Simulation summary

| Crystal | Space group | Method | Result |
|---|---|---|---|
| NaLi3(NH2)4 | I-4 | r2SCAN meta-GGA | mean net atomic charge of Na from Bader analysis 0.84 e; mean net atomic charge of Li from Bader analysis 0.88 e; mean net atomic charge of N from Bader analysis -1.47 e; mean net atomic charge of H from Bader analysis 0.30 e |
| InGaTe3 | P21/c | r2SCAN+rVV10 | mean net atomic charge of In from Bader analysis 0.87 e; mean net atomic charge of Ga from Bader analysis 0.68 e; mean net atomic charge of Te from Bader analysis -0.52 e |